First-principles data

## half-Heusler HfRhAs (F-43m), neutral Rh interstitial, 24-atom cell, from the pure elements
LDA results
remark: doubtful: it includes the strain energy of another functional's geometry
E_f: 1.6 eV

## Cd₄As₅P₃ (No. 1)
PBEsol results
remark: doubtful
CBM effective mass: 0.53 m_0

## BaSrAg₂Te₂F₂ (No. 99), S_F center, substituted fraction x = 1/8
r2SCAN results
lattice constant a: 4.470 Å
lattice parameter c: 9.956 Å
mean dopant–neighbour distance over the 4 closest atoms: 2.799 Å
relative variation of the volume per atom: 3.891 %

## Zr-Au-Zn compound ZrAuZn₄ (No. 191), Hf_Zr center, substituted fraction x = 1/6
r2SCAN results
density of states N(E) averaged over approximately EF ± 0.4 eV: 0.368 states/eV per atom

## CaLaCo₄P₄ (calcium lanthanum cobalt phosphide) (No. 123)
HSE06 results
remark: doubtful: it includes the strain energy of another functional's geometry
formation enthalpy: -0.8 eV per atom

## Mg₂CrMn₃S₈ (magnesium chromium manganese sulfide) (No. 166), Cr_Mg× center, periodic cell with 28 atoms
PBEsol results
density of states N(E) averaged over approximately EF ± 0.4 eV: 0.624 states/eV per atom
spin polarization P close to the Fermi level: -50.65 %
total spin moment per cell: 24.22 Bohr magnetons
largest single-site spin moment (m_max): 3.012 Bohr magnetons

## Ni4CuAl3 (P4/mmm), (110) surface, 8.1 Å film
PET-OMat-S (machine-learned potential) results
surface energy: 1.6 J m⁻²

## Be₃ZnTe₂S₂ (No. 35)
optPBE-vdW results
mh* (harmonic average over directions): 0.340 m_0
shear modulus (VRH average): 39.84 GPa
E_Hill: 98.97 GPa
max. Γ phonon freq. (computed cell): 548.4 1/cm
mixing energy relative to Be₃ZnTe₄ and Be₃ZnS₄ in the P4̄3m structure: 91.24 meV/atom
Poisson's ratio (Voigt–Reuss–Hill average): 0.242

## NbWSe2Te2 (Cm)
r2SCAN+rVV10 results
lattice constant a: 27.81 Å
b lattice parameter: 3.491 Å
lattice parameter c: 6.040 Å
lattice angle β of the conventional cell: 101.6 °

## AlB2-type tantalum diboride (No. 191), Ca_Ta center, substituted fraction x = 1/24
SOGGA results
density of states N(E) averaged over approximately EF ± 0.4 eV: 0.294 states/eV per atom

## Co2FeSi (Fm-3m)
BEEF-vdW results
remark: doubtful
spin polarization P close to the Fermi level: -66.63 %

## Sr₂Zn₂As₃ (strontium zinc arsenide) (No. 12), Al_Zn center (site 1 of 2), substituted fraction x = 1/12
r2SCAN results
ΔE_sub: 0.2 eV

## keatite (silicon dioxide), Cr_Si center (site 1 of 2), substituted fraction x = 1/12
LDA results
total spin moment per cell: 2.001 Bohr magnetons
largest single-site spin moment (m_max): 1.699 Bohr magnetons

## Mg₂ZrO₄ (magnesium zirconium oxide) (No. 227)
r2SCAN0 results
calculated largest gap near EF: 7.344 eV
calculated HOMO-LUMO energy gap ΔEHL: 7.344 eV

## Mg-Co compound Mg₄Co (No. 15), (001) face, 7.8 Å thick film
HSE06 results
magnetic moment per atom: 0.3 Bohr magnetons per atom

## PdNi₃GeSi₃ (No. 146), Au_Pd center, substituted fraction x = 1/4
rev-vdW-DF2 results
remark: doubtful: it includes the strain energy of another functional's geometry
ΔE_sub: 1.9 eV